Computed values

formula	symmetry	system	functional	density of states N(E) averaged over approximately E_F ± 0.2 eV [states/eV per atom]	mean carrier speed at the Fermi energy [10⁵ m/s]
AgCd	Pm-3m	-1.2% uniaxial strain along [111]	MS2	0.250	15.36